In2Ga2As3P (space group Pm) was studied in PBE+D3, where its E_mix (ref. InGaP2 and InGaAs2, both Pmc21) equals 1.251 meV per atom.